Q: What does PBEsol give for Co2PtNi [I4/mmm] ((100) biaxial strain, ε = -1%)?
A: The average volume per atom is 11.6 A^3/atom.

Q: What does r2SCAN+D3(BJ) give for ordered Hf0.5Ti0.5Se3 [Pm]?
A: The average volume per atom is 22.6 A^3/atom.

Q: What does OFR2 give for RuCuAl2 [R3m]?
A: The average volume per atom is 13.7 A^3/atom.

Q: What does PET-MAD-S 1.6+D3(BJ) (machine-learned potential) give for ZnSF [C2]?
A: The average volume per atom is 19.0 A^3/atom.